Simulation summary

Q: What does r2SCAN give for Zr4TiIn3(100) surface [I4/mmm, No. 139] (4.3-Å-thick slab)?
A: The mean distance to the nearest neighbour is 2.972 Å, the distance between the film's outermost nuclei is 2.412 Å and the shortest distance between two atoms is 2.862 Å.

Q: What does HSE06 give for the (010) surface of MgSnPAs [Cc] (4.2 Å film)?
A: The mean distance to the nearest neighbour is 2.448 Å, the distance between the film's outermost nuclei is 2.757 Å and the shortest distance between two atoms is 2.392 Å.

Task: estimate the r2SCAN result for Mn2Fe4Co(11-20) surface [R3m, No. 160] (4.9-Å-thick slab).
Answer: mean distance to the nearest neighbour 2.465 Å, distance between the film's outermost nuclei 4.298 Å and shortest distance between two atoms 2.353 Å

Q: What does PBEsol give for a (11-20)-oriented slab of Y3C2 (about 7 Å thick, with lutetium in place of the outermost yttrium)?
A: The mean distance to the nearest neighbour is 2.246 Å, the height between the outermost atoms is 5.278 Å and the distance from a replaced site to the nearest atom of the rest of the film is 2.192 Å.

Q: What does r2SCAN+D3(BJ) give for an ultrathin sheet of tolbachite (copper(II) chloride) (1 layer thick)?
A: The mean distance to the nearest neighbour is 2.278 Å, the height between the outermost atoms is 2.736 Å, the lattice constant a is 3.296 Å and the lattice constant b is 6.746 Å.

Q: What does HSE06 give for NiGeO3(11-20) surface [R-3, No. 148] (4.9-Å-thick slab)?
A: The mean distance to the nearest neighbour is 1.833 Å, the distance between the film's outermost nuclei is 4.310 Å and the shortest distance between two atoms is 1.714 Å.

Q: What does PBEsol give for the (100) surface of MnFe8 [I4/mmm] (8.4 Å film)?
A: The mean distance to the nearest neighbour is 2.378 Å, the distance between the film's outermost nuclei is 6.912 Å and the shortest distance between two atoms is 2.353 Å.

Task: estimate the PBEsol result for a (100)-oriented slab of BaAg2Ge2 (about 9 Å thick, with cadmium in place of the outermost silver).
Answer: mean distance to the nearest neighbour 2.741 Å, height between the outermost atoms 7.199 Å and distance from a replaced site to the nearest atom of the rest of the film 2.608 Å

Task: estimate the HSE06 result for the (11-20) surface of Sr3Bi2 [P-3m1] (11.2 Å film).
Answer: mean distance to the nearest neighbour 3.336 Å, distance between the film's outermost nuclei 8.709 Å and shortest distance between two atoms 3.269 Å

Q: What does PBEsol give for a (100)-oriented slab of La3GeN (ca. 10 Å thick, in the ordered crystal's own setting, outermost La sites occupied by Lu)?
A: The mean distance to the nearest neighbour is 2.495 Å, the height between the outermost atoms is 8.870 Å and the distance from a replaced site to the nearest atom of the rest of the film is 2.081 Å.

Q: What does HSE06+D3 give for an ultrathin sheet of In4Se3S [Pm, No. 6] (1 layer thick)?
A: The mean distance to the nearest neighbour is 2.595 Å, the height between the outermost atoms is 5.349 Å, the lattice constant a is 3.984 Å and the lattice constant b is 6.898 Å.

Task: estimate the PBEsol result for the (100) surface of FeNbGe2 [P4/nmm] (3.6 Å film).
Answer: mean distance to the nearest neighbour 2.429 Å, distance between the film's outermost nuclei 2.204 Å and shortest distance between two atoms 2.387 Å